Task: estimate the GGA-PBEsol result for KNaCdS2 (I-4m2).
Answer: elastic stiffness c44 -2.45 GPa